Heusler Pd2MnGe (Fm-3m): calculated and measured properties

Net moment: calculated: PW91 1.012 μB/atom; GGA-PBE 1.036 μB/atom; GGA-PBEsol 1.013 μB/atom; optB86b-vdW 1.024 μB/atom; r²SCAN 1.085 μB/atom; TPSS 1.025 μB/atom; r²SCAN+rVV10 1.074 μB/atom; WC 1.015 μB/atom; HSE 1.135 μB/atom; optPBE-vdW 1.042 μB/atom; DFT-LDA 1.001 μB/atom | expt.: 0.8 μB (saturation moment per atom)
Lattice constant a: calculated: r²SCAN 6.187 Å; GGA-PBEsol 6.121 Å | expt.: 6.174 Å (L2_1, additional phase present); 6.182 Å (L2_1, partially disordered)